clean (0001) surface of ruthenium, reaction Ru(EtCp)2 → C14H17Ru* + H* (by C-H scission; Ru(EtCp)2 = bis(ethylcyclopentadienyl)ruthenium) at a full inhibitor layer of acetone (bound by acetone → C3H5O* + ½ H2; 4.4 per nm²), 1.57 nm² cell, gas at 10 Pa by transition-state theory on r²SCAN+rVV10 (remark: not checked against measurements; a spectator ligand has slipped on or left its metal; an unconfirmed saddle; the inhibitors move aside, over an unknown barrier; with estimated vibrations) → Arrhenius activation energy of the reaction from the adsorbed state (250 °C) 2.67 eV, log10 of the prefactor of the reaction from the adsorbed state in s⁻¹ (250 °C) 12.8, log10 of the rate constant of the reaction from the adsorbed state in s⁻¹ (250 °C) -12.9, log10 of the reverse rate constant in s⁻¹ (250 °C) -1.6, log10 of the reaction probability per collision (250 °C) -24.4